Computed values

the gas-phase reaction Mg(OiPr)2 + NH3 → Mg(NH2)(OiPr) + iPrOH was studied in transition-state theory on ωB97M-V//PBE0-D3(BJ) (remark: not checked against measurements; the saddle lies below the separated products; the reactants first form a complex; the barrier from the reactants' complex may be much higher), where its common logarithm of the pseudo-unimolecular rate constant in s⁻¹ at 200 °C with the co-reactant at 100 Pa equals 2.6, its common logarithm of the pseudo-unimolecular rate constant in s⁻¹ at 300 °C with the co-reactant at 100 Pa equals 3.7 and its common logarithm of the pseudo-unimolecular rate constant in s⁻¹ at 400 °C with the co-reactant at 100 Pa equals 4.6. Within transition-state theory on PBE0-D3(BJ), the gas-phase reaction TiCl4 + H2O → TiCl3(OH) + HCl (remark: not checked against measurements; the barrier from the reactants' complex may be much higher) is found to have a common logarithm of the pseudo-unimolecular rate constant in s⁻¹ at 200 °C with the co-reactant at 100 Pa of -0.8, a common logarithm of the pseudo-unimolecular rate constant in s⁻¹ at 300 °C with the co-reactant at 100 Pa of -0.1 and a common logarithm of the pseudo-unimolecular rate constant in s⁻¹ at 400 °C with the co-reactant at 100 Pa of 0.5. the gas-phase reaction Si(OEt)4 + NH3 → Si(NH2)(OEt)3 + EtOH was studied in transition-state theory on ωB97M(2)//PBE0-D3(BJ) (remark: not checked against measurements; the barrier from the reactants' complex may be much higher), where its common logarithm of the pseudo-unimolecular rate constant in s⁻¹ at 200 °C with the co-reactant at 100 Pa equals -11.7, its common logarithm of the pseudo-unimolecular rate constant in s⁻¹ at 300 °C with the co-reactant at 100 Pa equals -9.3 and its common logarithm of the pseudo-unimolecular rate constant in s⁻¹ at 400 °C with the co-reactant at 100 Pa equals -7.5. the gas-phase reaction IrF5 + H2 → IrHF4 + HF was studied in transition-state theory on r2SCAN-D4//PBE0-D3(BJ) (remark: not checked against measurements; oxidative addition wasn't searched), where its common logarithm of the pseudo-unimolecular rate constant in s⁻¹ at 200 °C with the co-reactant at 100 Pa equals 4.4, its common logarithm of the pseudo-unimolecular rate constant in s⁻¹ at 300 °C with the co-reactant at 100 Pa equals 4.2 and its common logarithm of the pseudo-unimolecular rate constant in s⁻¹ at 400 °C with the co-reactant at 100 Pa equals 4.1. the gas-phase reaction WO2I2 + H2 → WO2HI + HI was studied in transition-state theory on r2SCAN-D4//PBE0-D3(BJ) (remark: not checked against measurements), where its common logarithm of the pseudo-unimolecular rate constant in s⁻¹ at 200 °C with the co-reactant at 100 Pa equals -11.5, its common logarithm of the pseudo-unimolecular rate constant in s⁻¹ at 300 °C with the co-reactant at 100 Pa equals -8.8 and its common logarithm of the pseudo-unimolecular rate constant in s⁻¹ at 400 °C with the co-reactant at 100 Pa equals -6.9. the gas-phase reaction BMe3 + HF → BMe2F + CH4 was studied in transition-state theory on CCSD(T)//PBE0-D3(BJ) (remark: not checked against measurements; the barrier from the reactants' complex may be much higher), where its common logarithm of the pseudo-unimolecular rate constant in s⁻¹ at 200 °C with the co-reactant at 100 Pa equals -6.8, its common logarithm of the pseudo-unimolecular rate constant in s⁻¹ at 300 °C with the co-reactant at 100 Pa equals -5.1 and its common logarithm of the pseudo-unimolecular rate constant in s⁻¹ at 400 °C with the co-reactant at 100 Pa equals -3.9. the gas-phase reaction CoI2 + SiH4 → CoHI + SiH3I was studied in transition-state theory on ωB97M-V//PBE0-D3(BJ) (remark: not checked against measurements; the saddle lies below the separated products; spin-orbit coupling is treated only roughly; oxidative addition wasn't searched), where its common logarithm of the pseudo-unimolecular rate constant in s⁻¹ at 200 °C with the co-reactant at 100 Pa equals -5.2, its common logarithm of the pseudo-unimolecular rate constant in s⁻¹ at 300 °C with the co-reactant at 100 Pa equals -3.5 and its common logarithm of the pseudo-unimolecular rate constant in s⁻¹ at 400 °C with the co-reactant at 100 Pa equals -2.4. Within transition-state theory on ωB97M(2)//PBE0-D3(BJ), the gas-phase reaction SiH3(NMe2) + NH3 → SiH2(NH2)(NMe2) + H2 (remark: not checked against measurements; the barrier from the reactants' complex may be much higher) is found to have a common logarithm of the pseudo-unimolecular rate constant in s⁻¹ at 200 °C with the co-reactant at 100 Pa of -15.0, a common logarithm of the pseudo-unimolecular rate constant in s⁻¹ at 300 °C with the co-reactant at 100 Pa of -12.0 and a common logarithm of the pseudo-unimolecular rate constant in s⁻¹ at 400 °C with the co-reactant at 100 Pa of -9.9.